Computed values

When an In atom (bonded to 5 O; 3.26 Å from the defect) at an O vacancy (charge +2; the missing O was bonded to 1 In and 3 Zn; nearest metals Zn at 1.6 Å, Zn at 2.2 Å, Zn at 2.2 Å, In at 3.2 Å and In at 3.3 Å) in amorphous In-Zn oxide (In:Zn = 1:2) is calculated with r²SCAN (remark: not checked against measurements; a learned potential made the glass; includes a lasting rearrangement of the glass; without the cell's charged background, about 0.2 eV higher per unit of positive charge; with the core hole its sign may differ), the In 1s binding energy shift in the initial-state approximation, relative to the In mean in the pristine film is 0.15 eV and the In 1s BE shift (initial state only, same atom, defective minus pristine) is 0.01 eV.

We ran r²SCAN on an In atom (bonded to 5 O; 3.65 Å from the defect) at interstitial H (charge -1; as a hydroxyl; nearest metals In at 2.7 Å, In at 2.7 Å, In at 2.7 Å, In at 2.8 Å and Ga at 3.1 Å) in a-In–Ga–Zn–O with cation ratio In:Ga:Zn = 3:1:1 (remark: not checked against measurements; a learned potential made the glass; metals trap two of the electrons, and in HSE06 such forms are almost never as stable as charge +1; includes a lasting rearrangement of the glass; without the cell's charged background, about 0.2 eV higher per unit of positive charge; with the core hole its sign may differ) and found that its In 1s binding energy shift in the initial-state approximation, relative to the In mean in the pristine film is -0.35 eV and its In 1s BE shift (initial state only, same atom, defective minus pristine) is -0.60 eV.

We ran r²SCAN on an In atom (neighbours O at 2.04, 2.14, 2.17 and 2.51 Å; H at 1.73 Å; nearest metal Ga at 3.22 Å; 1.73 Å from the defect) at an O vacancy holding two H (charge 0; as two H on metals; the missing O was bonded to 2 In and 1 Ga; nearest metals Ga at 1.7 Å, In at 2.2 Å, In at 2.2 Å, In at 3.6 Å and Ga at 3.7 Å) in amorphous InGaO_x (In/Ga = 1/1) (remark: not checked against measurements; a learned potential made the glass; with the core hole its sign may differ) and found that its In 1s binding energy shift in the initial-state approximation, relative to the In mean in the pristine film is 0.07 eV and its In 1s BE shift (initial state only, same atom, defective minus pristine) is -0.21 eV.

When an In atom (bonded to 6 O; 3.90 Å from the defect) at an O vacancy (charge 0; the missing O was bonded to 4 In; nearest metals In at 1.7 Å, In at 2.2 Å, In at 2.4 Å, In at 2.8 Å and In at 3.3 Å) in amorphous In-Ga oxide (In:Ga = 3:1) is calculated with r²SCAN (remark: not checked against measurements; a learned potential made the glass; it may ionize in a larger cell; with the core hole its sign may differ), the In 1s binding energy shift in the initial-state approximation, relative to the In mean in the pristine film is 0.25 eV and the In 1s BE shift (initial state only, same atom, defective minus pristine) is 0.01 eV.

When an In atom (bonded to 5 O and 1 H; to 5 O without the defect; 1.98 Å from the defect) at an O vacancy holding one H (charge +1; as H on metal; the missing O was bonded to 4 In; nearest metals In at 2.3 Å, In at 2.4 Å, In at 2.5 Å, In at 2.6 Å and In at 3.5 Å) in am-In2O3 is calculated with r²SCAN (remark: not checked against measurements; a learned potential made the glass; without the cell's charged background, about 0.2 eV higher per unit of positive charge; with the core hole its sign may differ), the In 1s binding energy shift in the initial-state approximation, relative to the In mean in the pristine film is 0.16 eV and the In 1s BE shift (initial state only, same atom, defective minus pristine) is 0.28 eV.

When an In atom (bonded to 4 O; to 5 O without the defect; 2.43 Å from the defect) at an O vacancy (charge 0; the missing O was bonded to 4 In; nearest metals In at 1.8 Å, In at 2.0 Å, In at 2.4 Å, In at 2.7 Å and In at 3.9 Å) in a-In–Ga–Zn–O with cation ratio In:Ga:Zn = 10:1:1 is calculated with r²SCAN (remark: not checked against measurements; a learned potential made the glass; with the core hole its sign may differ), the In 1s binding energy shift in the initial-state approximation, relative to the In mean in the pristine film is 0.51 eV and the In 1s BE shift (initial state only, same atom, defective minus pristine) is 0.51 eV.

We ran r²SCAN on an In atom (bonded to 6 O; 3.49 Å from the defect) at an O vacancy with one H 3.3 Å away (charge -1; as H on metal; the missing O was bonded to 3 In and 1 Zn; the metals nearest to the vacant site are In at 1.8 Å, In at 1.9 Å, In at 2.0 Å, In at 3.4 Å and In at 3.5 Å) in amorphous InZnO_x (In/Zn = 2/1) (remark: not checked against measurements; a learned potential made the glass; metals trap two of the electrons, and in HSE06 such forms are almost never as stable as charge +1; without the cell's charged background, about 0.2 eV higher per unit of positive charge; with the core hole its sign may differ) and found that its In 1s binding energy shift in the initial-state approximation, relative to the In mean in the pristine film is 0.13 eV and its In 1s BE shift (initial state only, same atom, defective minus pristine) is 0.19 eV.

We ran r²SCAN on an In atom (neighbours O at 2.06, 2.11, 2.13 and 2.17 Å; H at 1.89 Å; nearest metal Zn at 2.99 Å; 1.89 Å from the defect) at an O vacancy holding one H (charge +1; as H on metal; the missing O was bonded to 3 In and 1 Zn; nearest metals In at 2.1 Å, In at 2.2 Å, In at 2.6 Å, Zn at 3.3 Å and In at 3.4 Å) in amorphous InZnO_x (In/Zn = 5/1) (remark: not checked against measurements; a learned potential made the glass; without the cell's charged background, about 0.2 eV higher per unit of positive charge; with the core hole its sign may differ) and found that its In 1s binding energy shift in the initial-state approximation, relative to the In mean in the pristine film is 0.29 eV and its In 1s BE shift (initial state only, same atom, defective minus pristine) is 0.29 eV.

We ran r²SCAN on an In atom (bonded to 6 O; 3.84 Å from the defect) at an O vacancy (charge 0; the missing O was bonded to 2 In and 1 Ga; nearest metals Ga at 1.6 Å, In at 1.9 Å, In at 2.6 Å, Ga at 3.1 Å and In at 3.6 Å) in amorphous InGaO_x (In/Ga = 2/1) (remark: not checked against measurements; a learned potential made the glass; with the core hole its sign may differ) and found that its In 1s binding energy shift in the initial-state approximation, relative to the In mean in the pristine film is 0.12 eV and its In 1s BE shift (initial state only, same atom, defective minus pristine) is -0.07 eV.

When an In atom (bonded to 6 O; 3.76 Å from the defect) at an O vacancy holding one H (charge +1; as H on metal; the missing O was bonded to 2 In and 1 Ga; nearest metals In at 2.0 Å, Ga at 2.0 Å, In at 2.1 Å, Ga at 3.2 Å and Zn at 3.6 Å) in a-In–Ga–Zn–O with cation ratio In:Ga:Zn = 2:1:2 is calculated with r²SCAN (remark: not checked against measurements; a learned potential made the glass; includes a lasting rearrangement of the glass; without the cell's charged background, about 0.2 eV higher per unit of positive charge; with the core hole its sign may differ), the In 1s binding energy shift in the initial-state approximation, relative to the In mean in the pristine film is -0.09 eV and the In 1s BE shift (initial state only, same atom, defective minus pristine) is 0.07 eV.

When an In atom (bonded to 6 O; 2.72 Å from the defect) at interstitial H (charge +1; as a hydroxyl; nearest metals Zn at 2.4 Å, In at 2.5 Å, In at 2.6 Å, In at 2.7 Å and In at 3.0 Å) in amorphous In-Ga-Zn oxide (In:Ga:Zn = 5:1:6) is calculated with r²SCAN (remark: not checked against measurements; a learned potential made the glass; the structure isn't a minimum in HSE06; without the cell's charged background, about 0.2 eV higher per unit of positive charge; with the core hole its sign may differ), the In 1s binding energy shift in the initial-state approximation, relative to the In mean in the pristine film is -0.21 eV and the In 1s BE shift (initial state only, same atom, defective minus pristine) is 0.20 eV.

We ran r²SCAN on an In atom (bonded to 5 O; to 4 O without the defect; 2.59 Å from the defect) at interstitial H (charge +1; as a hydroxyl; nearest metals Ga at 2.5 Å, In at 2.6 Å, In at 2.6 Å, In at 2.8 Å and Zn at 3.2 Å) in a-In–Ga–Zn–O with cation ratio In:Ga:Zn = 2:3:1 (remark: not checked against measurements; a learned potential made the glass; includes a lasting rearrangement of the glass; without the cell's charged background, about 0.2 eV higher per unit of positive charge; with the core hole its sign may differ) and found that its In 1s binding energy shift in the initial-state approximation, relative to the In mean in the pristine film is 0.14 eV and its In 1s BE shift (initial state only, same atom, defective minus pristine) is 0.16 eV.

When an In atom (bonded to 6 O; 3.68 Å from the defect) at interstitial H (charge -1; as H on metal; nearest metals Ga at 1.6 Å, In at 2.1 Å, Ga at 2.8 Å, Ga at 2.8 Å and Ga at 2.8 Å) in amorphous InGaO_x (In/Ga = 1/2) is calculated with r²SCAN (remark: not checked against measurements; a learned potential made the glass; usually not the lowest form at this charge; without the cell's charged background, about 0.2 eV higher per unit of positive charge; with the core hole its sign may differ), the In 1s binding energy shift in the initial-state approximation, relative to the In mean in the pristine film is -0.41 eV and the In 1s BE shift (initial state only, same atom, defective minus pristine) is 0.08 eV.

We ran r²SCAN on an In atom (bonded to 6 O; 3.13 Å from the defect) at interstitial H (charge -1; as a hydroxyl; nearest metals Zn at 2.4 Å, Zn at 2.6 Å, Ga at 2.7 Å, In at 2.7 Å and In at 3.0 Å) in a-In–Ga–Zn–O with cation ratio In:Ga:Zn = 3:2:1 (remark: not checked against measurements; a learned potential made the glass; metals trap two of the electrons, and in HSE06 such forms are almost never as stable as charge +1; includes a lasting rearrangement of the glass; without the cell's charged background, about 0.2 eV higher per unit of positive charge; with the core hole its sign may differ) and found that its In 1s binding energy shift in the initial-state approximation, relative to the In mean in the pristine film is 0.31 eV and its In 1s BE shift (initial state only, same atom, defective minus pristine) is 0.13 eV.

When an In atom (bonded to 5 O; 2.48 Å from the defect) at interstitial H (charge -1; as H on metal; nearest metals Ga at 1.6 Å, Zn at 1.8 Å, In at 2.5 Å, Zn at 2.7 Å and Ga at 3.1 Å) in amorphous In-Ga-Zn oxide (In:Ga:Zn = 4:1:1) is calculated with r²SCAN (remark: not checked against measurements; a learned potential made the glass; usually not the lowest form at this charge; includes a lasting rearrangement of the glass; without the cell's charged background, about 0.2 eV higher per unit of positive charge; with the core hole its sign may differ), the In 1s binding energy shift in the initial-state approximation, relative to the In mean in the pristine film is 0.45 eV and the In 1s BE shift (initial state only, same atom, defective minus pristine) is 0.09 eV.